First-principles data

r²SCAN+rVV10 run on Hg3BeS4 [P42/mcm] finished: enthalpy of formation = -0.21 eV/atom